- BiSnSc$_{4}$ in Imma: GAM (remark: doubtful: it includes the strain energy of another functional's geometry) ΔH$_{mix}$ relative to Sc$_{2}$Sn (P4/nmm) and Sc$_{2}$Bi (P4/nmm) -12.55 meV per atom